{"compound": "Th2COF2", "space_group": "P-4m2", "method": "HSE06 hybrid DFT", "calculated least direct gap [eV]": 2.80, "density [g/cm³]": 9.04, "energy above competing phases [meV/atom]": -9}
{"compound": "SnGeS2", "space_group": "Pmn2_1", "method": "r2SCAN meta-GGA", "calculated Kane energy of the transition across the least direct gap [eV]": 0.64, "calculated height of the onset of absorption above the band gap [eV]": 0.43}
{"compound": "LiCdBS3", "space_group": "Cc", "method": "r2SCAN meta-GGA", "energy of formation [eV/atom]": -0.8}
{"compound": "ThScTl5In", "space_group": "Immm", "method": "r²SCAN+rVV10", "net moment [μB/atom]": 0.0}
{"compound": "Ni4P", "space_group": "P-42_1c", "method": "r2SCAN meta-GGA", "energy of formation [eV/atom]": -0.3}
{"compound": "PbSr3N", "space_group": "Pm-3m", "system": "wavelength: 633, thickness: 10", "method": "PBE, from the optical spectrum", "plasma energy of the free electrons [eV]": 2.36}
{"compound": "BaAl2Te4", "space_group": "I422", "method": "r²SCAN, of the electrons alone, at long wavelengths", "birefringence": 0.240, "refractive index": 2.499}
{"compound": "GaMg3", "space_group": "Pm-3m", "method": "PBEsol with the coupling to phonons", "Sommerfeld coefficient γ [mJ/(mol K²)]": 5.54}
{"compound": "In3Rh", "space_group": "P4_2/mnm", "method": "r2SCAN meta-GGA", "density [g/cm³]": 8.37, "energy above competing phases [meV/atom]": -47, "cohesive energy [eV/atom]": 3.55, "states at Fermi level [per eV per atom]": 0.19}
{"compound": "Sn2NaAs2", "space_group": "R-3m", "method": "DFT (PBEsol)", "phonon-limited resistivity at 300 K along the best direction [μΩ cm]": 76.08, "ratio of the highest to the lowest resistivity by direction": 2.50, "phonon-limited resistivity at 77 K by Ziman's formula [μΩ cm]": 21.42, "rise of the phonon-limited resistivity with temperature at 300 K [% per K]": 0.34, "Drude lifetime of the electrons at 300 K [fs]": 6.2, "plasma energy in PBEsol [eV]": 2.89}
{"compound": "Li5BiO5", "space_group": "P-1", "method": "r2SCAN meta-GGA", "electronic permittivity by r2SCAN": 3.51}
{"compound": "TlCs2As5S9", "space_group": "P1", "method": "r2SCAN meta-GGA", "volume [Å³/atom]": 31}
{"compound": "Sr4ON2", "space_group": "R-3m", "method": "r²SCAN+rVV10", "volume [Å³/atom]": 22}
{"compound": "Na2SbO5P", "space_group": "P4/nmm", "method": "r2SCAN meta-GGA", "energy of formation [eV/atom]": -2.1}
{"compound": "LiMoO3(OH)·H2O", "space_group": "P2_1", "method": "at 0 K, r²SCAN+rVV10", "largest clamped Pockels coefficient r [pm/V]": 17.54, "clamped n³r in the best direction [pm/V]": 133.7, "largest clamped n³r over the permittivity along the field [pm/V]": 11.93}
{"compound": "lithium metaplumbate", "space_group": "C2/c", "method": "r2SCAN meta-GGA", "density-of-states mass of the electrons [mₑ]": 0.368, "electron mass in the lightest direction [mₑ]": 0.332, "electron mass in the heaviest direction [mₑ]": 0.413, "electrons' distance to the next band at their edge [eV]": 3.90, "density-of-states mass of the holes [mₑ]": 3.33, "hole mass in the lightest direction [mₑ]": 0.949}